Simulation summary

With r²SCAN with HSE06 band edges, we obtain for the V_O defect in tetragonal TiBaO3 in P4mm, No. 99 (at (0.5, 0.5, 0.04) on the 1b Wyckoff position) (remark: further charges may be stable; By its imaginary polar vibration the perfect crystal would distort at 0 K, and these numbers are for the undistorted form) a PL band width W(300 K) for hole capture by the +1 state of 0.55 eV.